Calculated properties

When the reactant complex of the gas-phase protolysis TiBr4 + (CH3)3CNH2 → Ti((CH3)3CNH)Br3 + HBr (singlet) is calculated with ωB97M-V//ωB97X-D3(BJ) (remark: not checked against measurements), the enthalpy relative to the separated reactants at 298 K is -62.3 kJ mol⁻¹.